- pyrite-type ZnSe2 (Pa-3), (100) surface: DFT (r2SCAN) valence band maximum below the vacuum level 5.19 eV
- PbAl2Br8 (110) (C2/m): r2SCAN+rVV10 valence band maximum below the vacuum level 7.49 eV
- CdGa4Sb4S (11-20) (R3m): r2SCAN+rVV10 valence band maximum below the vacuum level 4.95 eV
- Ca2MnO4 (001) (I4/mmm): DFT (r2SCAN) valence band maximum below the vacuum level 4.49 eV
- monoclinic Gd2O3 (20-1): DFT (r2SCAN) valence band maximum below the vacuum level 6.02 eV
- tetragonal ZrOS (001): r2SCAN+rVV10 valence band maximum below the vacuum level 6.98 eV
- Ca2ScRuO6 (P21/c), (111) surface: DFT (r2SCAN) valence band maximum below the vacuum level 5.81 eV
- Ag2HgSI2 (310) (Cmc2_1): r2SCAN+rVV10 valence band maximum below the vacuum level 6.15 eV
- In3AlO6 (21-34) (R-3): DFT (r2SCAN) valence band maximum below the vacuum level 5.56 eV
- HgZn2Te3 (010) (Cc): DFT (r2SCAN) valence band maximum below the vacuum level 5.31 eV
- BaCaCrF7 (110) (P2_1/c): r2SCAN+U valence band maximum below the vacuum level 5.89 eV
- Rb3NaTe2 (010) (Ibam): DFT (r2SCAN) valence band maximum below the vacuum level 3.46 eV
- ZnSn(BO3)2 (R-3), (0001) surface: DFT (r2SCAN) valence band maximum below the vacuum level 6.46 eV
- Zn3Al2Te6 (20-1) (C2): DFT (r2SCAN) valence band maximum below the vacuum level 5.35 eV
- Y3CoO6 (110) (Cmc2_1): DFT (r2SCAN) valence band maximum below the vacuum level 4.32 eV
- BiTiRuO6 (0001) (P312): DFT (r2SCAN) valence band maximum below the vacuum level 4.99 eV